Simulation summary

[DD-PBE0 on HSE06 geometries] m-hafnium oxide, S_{O}-S_{O} pair, charge -1, spin 1/2, on the O site with 3 Hf at a mean 2.08 Å and the O site with 3 Hf at a mean 2.08 Å, about C1 symmetry, nucleus: Hf with 5 O at 2.08 to 2.38 Å and 2 S at 2.41 to 2.45 Å, with the most spin (remark: hardly checked against measurements for such a metal; the orbital term is left out, and may be large; the isotropic part lacks core polarization): isotropic hyperfine coupling constant of ¹⁷⁷Hf = 38.6 MHz, dipolar ¹⁷⁷Hf hyperfine coupling constant T (A∥ = a_iso + 2T) = 9.59 MHz